First-principles data

r²SCAN gives In2HfSiO7 (space group Cm) a formation enthalpy of -2.61 eV atom⁻¹.

r2SCAN+rVV10 predicts that a neutral S interstitial in Pt4S5Te3 (space group Pm) (24-atom cell, from the pure elements) has a defect formation energy of 1.02 eV.